DFT results

[r²SCAN+rVV10] hexafluoroacetylacetone (enol) adsorbed on Si(111), with one Cl on each top Si atom, 0.87 intact molecules per nm²: nearest nonbonded approach of adsorbate O to surface Cl = 3.24 Å